DFT results

Q: What does DD-PBE0 on HSE06 geometries give for the hafnium-hafnium pair (Hf_{Al}–Hf_{Al}) in α-aluminum(III) oxide (charge +1, spin 1/2, about D3 symmetry, nucleus: Al with 6 O at 1.81 to 2.00 Å, 2.92 Å from the atom with the most spin, mean of 6 alike)?
A: The quadrupole coupling constant CQ(²⁷Al) is 2.51 MHz and the spin-up minus spin-down electron count in the atom's Voronoi cell is 0.002 electrons.

Q: What does PBEsol on HSE06 geometries give for the titanium-zirconium pair (Ti_{Al}–Zr_{Al}) in wurtzite aluminium nitride (charge 0, spin 1, about Cs symmetry, nucleus: Al with 4 N at 1.88 to 1.91 Å, 3.02 Å from the atom with the most spin, mean of 2 alike) (remark: the ground state is unsure)?
A: The quadrupole coupling constant CQ(²⁷Al) is -1.96 MHz and the spin-up minus spin-down electron count in the atom's Voronoi cell is 0.004 electrons.